Crystal	Case	Method	Result
pair of neutral Sn and Ta atoms in vacuum	lowest electronic state found	scalar-relativistic r2SCAN	energy of the next electron configuration found above the lowest (2.2 Å apart) 0.04 eV; energy of the next electron configuration found above the lowest (2.4 Å apart) 0.05 eV
pair of neutral F and La atoms in vacuum	lowest electronic state found	scalar-relativistic r2SCAN	energy of the next electron configuration found above the lowest (1.6 Å apart) 0.10 eV